Crystal; Space group; System; Method; Remark; Total magnetic moment per atom [μB per atom]; expt.
lanthanum ferrite (LaFeO3); Pnma; -; MS-B86bl; -; 0.20; saturation moment per atom = 0.0088 μB (orthorhombic perovskite, single crystal, in a saturating field, weak ferromagnetic moment of canted antiferromagnet)
Cr3GaC2; P63/mmc; +0.5% uniaxial strain along [11-20]; HSE06; -; 1.05; -
Mn2FeCoP4; I-4; -; PBEsol; -; 0.26; -
LaCoSb2; P4/nmm; -; mBEEF; -; 0.33; -
WCrSi3C5; P3m1; -; r2SCAN; -; 0.18; -
manganese mononitride (MnN); I4/mmm; +2% biaxial strain in the (001) plane, other dimensions held; HSE06; -; 0.00; -
FeZnSn2O6; R3; -; HSE06; -; 0.40; -
K2MnGeF6; R-3; +2% biaxial strain in the (0001) plane; MS-B86bl; -; 0.50; -
Mn4CoGe; Cmmm; -; PBEsol; doubtful; 0.27; -
FeIn; P6/mmm; spins 120° order; WC; -; 0.00; -
Ca2MnI6; P-31m; at 2 GPa; rev-vdW-DF2; -; 0.56; -
MgMnSe2; P4/mmm; at 10 GPa; r2SCAN+SOC; not the ground state; 1.20; -